First-principles data

cubic GaVCo<sub>2</sub> in Fm-3m, #225 by DFT (PBE) → spin contribution to the Co magnetic moment 0.94 μ_B, spin contribution to the V magnetic moment 0.19 μ_B